Calculated properties

Within r2SCAN ΔSCF on r2SCAN+rVV10 geometries, an O atom (in a molecule with no bond to the surface; bonded to C and Hf; O-C 1.43 Å, O-Hf 1.94 Å; one of 3 alike) of intact adsorbed Hf(OtBu)4 on β-Si$_3$N$_4$(0001) (6.0 NH$_2$/nm², 6.0 NH/nm²) (coverage 0.67 per nm²) (remark: its lab check passed, but had no case like this) is found to have a core-level O 1s binding energy (from the vacuum level of the adsorbate-free surface, calibrated to one measured line) of 535.64 eV. Within r2SCAN ΔSCF on r2SCAN+rVV10 geometries, an O atom (in a molecule with no bond to the surface; bonded to C; accepting 2 H bonds from O) of intact adsorbed 2,2,6,6-tetramethyl-3,5-heptanedione (enol) on α-cristobalite SiO$_2$(101) surface with 2.4 OSi(CH3)3 and 2.4 OH groups per nm² (coverage 0.61 per nm²) (remark: its lab check passed, but had no case like this; one of several forms of this termination) is found to have a core-level O 1s binding energy (from the vacuum level of the adsorbate-free surface, calibrated to one measured line) of 536.98 eV, a core-level O 1s binding-energy shift (relative to the substrate's own line) of -0.29 eV, an initial-state part of the O 1s shift (relative to the substrate's own line) of 0.46 eV and a final-state (screening) part of the O 1s shift (relative to the substrate's own line) of -0.75 eV. An O atom (bonded to 3 Ta of the surface; one of 2 alike) of reacted MoO2Cl2 (split into ClMo (on Ta), 2 × O (on Ta) and Cl (on Ta)) on bare θ-TaN(0001), ending in Ta (coverage 1.12 per nm²) was studied in PBEsol ΔSCF on r2SCAN+rVV10 geometries (remark: its lab check passed, but had no case like this; the surface is metastable, as it has a lower form; other products may be lower), where its core-level O 1s binding energy (from the Fermi level, calibrated to one measured line) equals 530.68 eV. An O atom (in O3Ru; bonded to Ru, and to Si and Ge of the surface; one of 2 alike) of reacted RuO4 (split into ORu (on Ge and Si), 2 × O (on Ge and Si) and O (on Si)) on clean p(2×2)-reconstructed Si$_{0.5}$Ge$_{0.5}$(100) surface with asymmetric dimers (coverage 0.82 per nm²) was studied in r2SCAN ΔSCF on r2SCAN+rVV10 geometries (remark: its lab check passed, but had no case like this; one random arrangement of the alloy; other products may be lower), where its core-level O 1s binding energy (from the vacuum level of the adsorbate-free surface, calibrated to one measured line) equals 535.39 eV. Within PBEsol ΔSCF on r2SCAN+rVV10 geometries, an O atom (in C12H9Co2O6; bonded to C; O-C 1.14 Å; one of 2 alike) of reacted dicobalt hexacarbonyl tert-butylacetylene (split into C12H9Co2O6 (on O and Ru) and H (on Ru)) on Ru(0001) surface with a 1/4 ML p(2×2) oxygen adlayer in hcp hollow sites (coverage 0.57 per nm²) (remark: its lab check passed, but had no case like this; other products may be lower) is found to have a core-level O 1s binding energy (from the Fermi level, calibrated to one measured line) of 532.54 eV. Within PBEsol ΔSCF on r2SCAN+rVV10 geometries, a surface O atom (bonded to 2 La, and to Si of the adsorbate; accepting an H bond from O; level with the adsorbate-free surface's top heavy atom) beside the adsorbed product of the step O-H* + SiH3(NiPr2) → O-SiH3* + HNiPr2 on La$_2$O$_3$(0001) (hexagonal, hydroxylated, 10.0 OH/nm²) (coverage 0.83 per nm²) (remark: its lab check passed, but had no case like this; one of several forms of this termination; the surface is metastable, as it has a lower form; the product may have lower forms; a little less sure, as it converged slowly) is found to have a core-level O 1s binding energy (from the vacuum level of the adsorbate-free surface, calibrated to one measured line) of 534.27 eV. Within r2SCAN ΔSCF on r2SCAN+rVV10 geometries, a surface O atom (bonded to O and 3 Ti; 1.8 Å below the adsorbate-free surface's top heavy atom) beside reacted F2 (split into 2 × F (on Ti)) on OH-terminated anatase TiO$_2$(001) (4.7 terminal OH nm⁻²) (coverage 0.78 per nm²) (remark: its lab check passed, but had no case like this; the real surface's full reconstruction is left out; other products may be lower; less sure, as electrons probably drifted into a level that the hole pulls down) is found to have a core-level O 1s binding energy (from the vacuum level of the adsorbate-free surface, calibrated to one measured line) of 538.54 eV, a core-level O 1s binding-energy shift (relative to the substrate's own line) of 2.89 eV and a final-state (screening) part of the O 1s shift (relative to the substrate's own line) of 0.53 eV. Within PBEsol ΔSCF on r2SCAN+rVV10 geometries, a surface O atom (bonded to 2 Zr, and to Zr of the adsorbate; 0.7 Å below the adsorbate-free surface's top heavy atom; one of 2 alike) beside the adsorbed product of the step O-H* + Zr(NMe2)4 → O-Zr(NMe2)3* + HNMe2 on hydroxylated monoclinic ZrO$_2$(001) surface (7.5 bridging OH/nm²) (coverage 0.93 per nm²) (remark: its lab check passed, but had no case like this; the product may have lower forms) is found to have a core-level O 1s binding energy (from the vacuum level of the adsorbate-free surface, calibrated to one measured line) of 534.71 eV and a core-level O 1s binding-energy shift (relative to the substrate's own line) of -0.42 eV.